Relaxed structures from a DFT study of the aqueous cleavage of the Ga-O bond of Ga(OH)2(H2O)-OSi(OH)3 (a cluster model of a silicate of Ga) by HF; 3 further explicit waters

They can include metastable forms and fragments. Learned potentials proposed many of the starting structures.

The reactants' complex (1 F, 1 Ga, 14 H, 10 O and 1 Si atoms, singlet), relaxed in B3LYP-D4 in a continuum of water:
27
pbc="F F F"
O 3.706 0.076 -0.706
Si 2.218 0.055 0.002
O 2.38 1.139 1.217
O 1.947 -1.449 0.609
O 1.06 0.466 -1.044
Ga -0.752 0.66 -1.05
O -1.22 2.364 -0.562
O -1.345 -0.022 -2.68
O -1.501 -0.562 0.263
F -0.677 -2.288 -3.025
O -0.96 0.21 2.677
O -0.251 -2.799 -0.395
O 0.103 2.545 1.782
H 3.925 -0.658 -1.299
H 1.588 1.682 1.453
H 1.198 -1.971 0.241
H -2.179 2.497 -0.517
H -2.298 0.085 -2.826
H -1.129 -1.482 0.13
H -0.6 1.117 2.508
H -0.991 -1.294 -2.899
H -1.325 -0.293 1.23
H -1.744 0.338 3.232
H -0.365 -2.775 -1.373
H -0.488 -3.695 -0.11
H -0.424 2.634 0.942
H 0.122 3.419 2.2

The products' complex (1 F, 1 Ga, 14 H, 10 O and 1 Si atoms, singlet), relaxed in B3LYP-D4 in a continuum of water:
27
pbc="F F F"
O 0.604 2.362 -1.023
Si -0.288 1.234 -1.794
O -0.537 1.693 -3.343
O -1.729 0.984 -1.063
O 0.579 -0.163 -1.834
Ga -0.324 -1.593 1.406
O -1.124 -2.906 0.407
O 1.336 -1.11 0.547
O -1.293 -0.017 1.423
F 0.193 -2.119 3.06
O 0.322 2.136 1.677
O 2.599 0.684 1.905
O -0.728 -2.416 -2.226
H 0.537 2.382 -0.035
H -1.036 2.506 -3.517
H -1.682 0.609 -0.144
H -0.794 -3.791 0.63
H 1.181 -0.739 -0.37
H -2.098 -0.071 1.961
H 0.076 -0.999 -2.079
H -1.592 -2.303 -2.65
H -0.342 1.397 1.718
H -0.025 2.854 2.227
H 3.328 1.1 1.419
H 1.868 1.351 1.913
H 1.894 -0.424 1.061
H -0.926 -2.643 -1.278

An intermediate (1 F, 1 Ga, 14 H, 10 O and 1 Si atoms, singlet), relaxed in B3LYP-D4 in a continuum of water:
27
pbc="F F F"
O 2.622 0.81 -2.518
Si 1.383 0.558 -1.468
O 0.232 1.695 -1.726
O 0.812 -0.928 -1.885
O 1.926 0.582 0.051
Ga 1.281 0.324 1.735
O 0.005 -1.128 1.692
O 0.912 -2.896 0.019
O 0.451 1.837 2.364
F 2.596 -0.313 2.807
O -1.343 2.266 0.429
O -2.212 -0.278 0.568
O -1.84 -1.179 -2.014
H 3.203 1.568 -2.356
H -0.356 1.948 -0.971
H -0.176 -1.026 -1.995
H -2.104 -2.109 -2.087
H 1.007 -2.262 -0.734
H 0.1 1.73 3.262
H -2.078 -0.913 -1.094
H 1.813 -3.185 0.232
H 0.343 -1.887 1.105
H -1.856 3.085 0.485
H -2.055 0.702 0.523
H -3.047 -0.401 1.044
H -0.887 -0.846 1.311
H -0.734 2.246 1.219

An intermediate (1 F, 1 Ga, 14 H, 10 O and 1 Si atoms, singlet), relaxed in B3LYP-D4 in a continuum of water:
27
pbc="F F F"
O 1.144 0.823 -2.48
Si -0.123 -0.059 -1.876
O -1.244 0.938 -1.198
O -0.977 -0.765 -3.087
O 0.518 -1.099 -0.847
Ga 0.632 -1.384 0.976
O -1.245 -2.31 1.08
O -3.085 -0.625 0.186
O 0.075 -0.115 2.218
F 1.366 -2.981 1.481
O 2.433 1.827 -0.154
O -0.103 2.185 0.904
O 2.538 -0.56 0.974
H 0.955 1.473 -3.175
H -0.91 1.509 -0.455
H -0.555 -1.476 -3.591
H 2.556 0.364 0.57
H -2.528 0.017 -0.314
H -0.79 -0.344 2.59
H 2.937 -0.482 1.855
H -3.482 -0.112 0.906
H -1.304 -3.127 0.559
H 2.148 1.582 -1.06
H -0.073 1.379 1.5
H -0.504 2.902 1.417
H -1.985 -1.713 0.755
H 1.604 2.155 0.266

An intermediate (1 F, 1 Ga, 14 H, 10 O and 1 Si atoms, singlet), relaxed in B3LYP-D4 in a continuum of water:
27
pbc="F F F"
O -1.185 1.499 -2.195
Si -0.67 2.144 -0.799
O -1.84 3.222 -0.421
O 0.801 2.828 -0.868
O -0.547 0.962 0.376
Ga 1.082 -0.107 1.056
O 2.16 1.382 0.81
O 0.804 -1.43 -0.223
O 2.709 -1.264 1.858
F 0.277 -0.331 2.678
O 0.082 -0.783 -2.737
O -2.709 -0.309 0.856
O -1.603 -2.642 0.111
H -0.746 0.646 -2.474
H -1.686 3.829 0.317
H 1.479 2.38 -0.276
H 3.101 1.162 0.747
H 1.488 -2.116 -0.191
H 3.026 -0.947 2.721
H 3.498 -1.304 1.292
H -2.93 -0.34 1.8
H -0.518 -1.484 -3.036
H 0.372 -1.06 -1.826
H -2.412 -1.229 0.617
H -1.422 0.476 0.611
H -1.905 -2.938 -0.762
H -0.706 -2.245 -0.044

The products' complex (1 F, 1 Ga, 14 H, 10 O and 1 Si atoms, singlet), relaxed in B3LYP-D4 in a continuum of water:
27
pbc="F F F"
O 1.603 0.622 -3.307
Si 1.301 0.302 -1.73
O 0.803 -1.224 -1.516
O 0.197 1.425 -1.302
O 2.678 0.44 -0.822
Ga -1.296 -0.362 1.502
O -1.029 -1.742 0.277
O 0.31 -0.989 2.649
O -0.487 1.291 1.194
F -2.359 -0.61 2.974
O -2.458 1.102 -1.95
O -3.009 0.241 0.483
O 2.714 -0.882 1.596
H 2.259 0.085 -3.776
H 0.102 -1.432 -0.819
H -0.054 1.44 -0.317
H -1.835 -1.917 -0.232
H 1.222 -0.949 2.222
H 0.299 1.418 1.746
H 3.159 1.282 -0.829
H 2.747 -0.379 0.749
H -2.562 0.399 -2.61
H -1.484 1.234 -1.862
H -2.84 0.571 -0.453
H -3.512 0.938 0.934
H 0.21 -1.886 3.005
H 3.32 -0.419 2.194
